We ran HSE06 on r2SCAN+rVV10 geometries on a 4-layer stack of InSe in AbbA CaaC BccB CbbC stacking (stacking listed bottom to top, anions in uppercase) (remark: not checked against measurements) and found that its ΔV (electrostatic potential averaged over atomic sites, layer 2 − layer 1, counted from the bottom) is 13.2 mV, its ΔV (electrostatic potential averaged over atomic sites, layer 3 − layer 2, counted from the bottom) is -0.7 mV and its ΔV (electrostatic potential averaged over atomic sites, layer 4 − layer 3, counted from the bottom) is -14.1 mV.
When a 4-layer stack of BN in Ab Ca Bc Cb stacking (stacking listed bottom to top, anions in uppercase) is calculated with optB86b-vdW (remark: not checked against measurements), the ΔV (electrostatic potential averaged over atomic sites, layer 2 − layer 1, counted from the bottom) is -118.0 mV, the ΔV (electrostatic potential averaged over atomic sites, layer 3 − layer 2, counted from the bottom) is -142.7 mV and the ΔV (electrostatic potential averaged over atomic sites, layer 4 − layer 3, counted from the bottom) is -25.9 mV.
We ran rev-vdW-DF2 with spin-orbit coupling on a 5-layer stack of MoS2 in AbA CaC BcB CbC BcB stacking (stacking listed bottom to top, anions in uppercase) (remark: not checked against measurements) and found that its ΔV (electrostatic potential averaged over atomic sites, layer 2 − layer 1, counted from the bottom) is 71.2 mV, its ΔV (electrostatic potential averaged over atomic sites, layer 3 − layer 2, counted from the bottom) is 61.7 mV, its ΔV (electrostatic potential averaged over atomic sites, layer 4 − layer 3, counted from the bottom) is -0.4 mV and its ΔV (electrostatic potential averaged over atomic sites, layer 5 − layer 4, counted from the bottom) is -8.7 mV.
When a 5-layer stack of WSe2 in AbA CaC BcB CaC AcA stacking (stacking listed bottom to top, anions in uppercase) is calculated with LDA (remark: not checked against measurements), the ΔV (electrostatic potential averaged over atomic sites, layer 2 − layer 1, counted from the bottom) is 77.8 mV, the ΔV (electrostatic potential averaged over atomic sites, layer 3 − layer 2, counted from the bottom) is 63.4 mV, the ΔV (electrostatic potential averaged over atomic sites, layer 4 − layer 3, counted from the bottom) is -62.0 mV and the ΔV (electrostatic potential averaged over atomic sites, layer 5 − layer 4, counted from the bottom) is -14.4 mV.
When a 5-layer stack of WS2 in AbA BcB CaC BcB AbA stacking (sites lettered from the bottom, anions in capitals) is calculated with optB86b-vdW (remark: not checked against measurements), the ΔV (electrostatic potential averaged over atomic sites, layer 2 − layer 1, counted from the bottom) is -49.5 mV, the ΔV (electrostatic potential averaged over atomic sites, layer 3 − layer 2, counted from the bottom) is -56.6 mV, the ΔV (electrostatic potential averaged over atomic sites, layer 4 − layer 3, counted from the bottom) is 56.6 mV and the ΔV (electrostatic potential averaged over atomic sites, layer 5 − layer 4, counted from the bottom) is 49.5 mV.
We ran optB86b-vdW on a 6-layer stack of H-MoTe2 in AbA BcB AbA BcB AbA BcB stacking (stacking listed bottom to top, anions in uppercase) (remark: not checked against measurements) and found that its ΔV (electrostatic potential averaged over atomic sites, layer 2 − layer 1, counted from the bottom) is -42.4 mV, its ΔV (electrostatic potential averaged over atomic sites, layer 3 − layer 2, counted from the bottom) is 49.7 mV, its ΔV (electrostatic potential averaged over atomic sites, layer 4 − layer 3, counted from the bottom) is -49.8 mV, its ΔV (electrostatic potential averaged over atomic sites, layer 5 − layer 4, counted from the bottom) is 49.8 mV and its ΔV (electrostatic potential averaged over atomic sites, layer 6 − layer 5, counted from the bottom) is -60.6 mV.